First-principles data

According to DFT-PBE, GaAl<sub>7</sub>P<sub>2</sub>As<sub>6</sub> [Imm2, no. 44] (remark: doubtful: it includes the strain energy of another functional's geometry) has a formation energy referenced to the Amm2 phases of Ga<sub>4</sub>PAs<sub>3</sub> and Al<sub>4</sub>PAs<sub>3</sub> of 2.945 meV per atom.
At the DFT (r2SCAN) level, Al2Ga2PAs3 [Amm2] (remark: doubtful: it includes the strain energy of another functional's geometry) shows a formation energy referenced to the Amm2 phases of Ga<sub>4</sub>PAs<sub>3</sub> and Al<sub>4</sub>PAs<sub>3</sub> of 3.975 meV per atom.